compound & symmetry & system & method & remark & result & observed \\
\hline
barium palladium oxide (BaPdO$_{3}$) & P6$_{3}$mc, hexagonal & uniaxial strain ∥ [11$\bar{2}$0]: +2.4%, transverse dimensions constant & GW (G₀W₀@HSE06) & - & calculated lowest direct band-gap energy E$_{dir}$ 4.106 eV & - \\
Nb$_{4}$S$_{7}$Se & Cm, monoclinic & - & r2SCAN & - & density of states N(E) averaged over approximately E$_{F}$ ± 0.4 eV 0.632 states/eV per atom & - \\
Ti2SnC & R3m & on the lattice of Ti2GaC & HSE06 & - & density of states N(E) averaged over approximately E$_{F}$ ± 0.2 eV 0.291 states/eV per atom; average v$_{F}$ 6.675 10⁵ m/s & - \\
strontium gold oxide (SrAuO$_{2}$) & C2/m, monoclinic & - & r²SCAN+D3(BJ)-ATM & - & ΔH$_{f}$ -1.72 eV per atom & - \\
cesium silver calcium telluride (CsAgCaTe$_{2}$) & I$\bar{4}$m2, tetragonal & - & PBEsol & doubtful: two programs disagree under PBEsol & Poisson's ratio ν$_{H}$ in the Hill approximation 0.272; v$_{t}$ (polycrystal) 1.430 km s⁻¹; elastic Debye temperature θ$_{D}$ 144.4 K & - \\
TeI$_{3}$ & Cm, monoclinic & - & optB88-vdW & - & min. optical phonon freq. at Γ (imag. as negative) 17.13 cm^-1 & - \\
cubic MnZrF$_{6}$ & Fm$\bar{3}$m, cubic & biaxial ε$_{∥}$ = +0.5%, (001) plane & HSE06 & - & calculated density 3.047 g/cc; average nearest-neighbor distance 2.024 Å; minimum first-shell distance around F 2.009 Å; longest F–neighbour distance in the first coordination sphere 2.135 Å; lattice strain Δd/d$_{0}$ of the (001) planes -0.174 % & unstrained MnZrF6 (cubic, ordered ReO3 type, Fm-3m): density = 3.177 g/cm³ (X-ray density) \\
Zn3Se2Te & Imm2 & - & PBEsol & - & ΔH$_{f}$ -0.56 eV per atom & - \\
francium indium telluride (FrInTe$_{2}$) & P6$_{3}$/mmc, hexagonal & - & LDA & - & calculated lowest direct band-gap energy E$_{dir}$ 0.521 eV & - \\
scandium tungsten nitride (ScWN$_{3}$) & R3c, rhombohedral & - & PBEsol & doubtful: the cell is unstable against strain in DFT & stiffness matrix element C11 386.1 GPa; stiffness matrix element C12 202.4 GPa; stiffness matrix element C13 128.1 GPa; stiffness matrix element C33 266.0 GPa; stiffness matrix element C44 16.65 GPa & - \\
barium tantalum tin oxide (Ba$_{2}$TaSnO$_{6}$) & P4/mmm, tetragonal & - & TM & - & average volume per atom 14.6 A^3/atom & - \\
Hf-Au-In compound HfAuIn & F$\bar{4}$3m, cubic & biaxial ε$_{∥}$ = +2%, (001) plane & HSE06 & - & calculated band gap 0.46 eV & - \\